Computed values

Calculations on the (1 1 0) face of NbK<sub>3</sub>Se<sub>2</sub>Te<sub>2</sub> in No. 42 (12.1 Å film) with HSE yield a conduction band minimum below the vacuum level of 3.46 eV.
Calculations on the (1 0 0) face of AuKO<sub>2</sub> in No. 63 (4.3 Å film) with r²SCAN yield a conduction band minimum below the vacuum level of 1.67 eV.